Calculated properties

[r²SCAN+rVV10] SrBiO3(10-1) covered by Mo(110): minimum interfacial distance = 2.02 angstrom, dipole potential step across the interface = 1.22 eV
[r²SCAN+rVV10] P-6m2 WC(10-10) on F-43m AgI(100): minimum interfacial distance = 2.17 angstrom, dipole potential step across the interface = -0.23 eV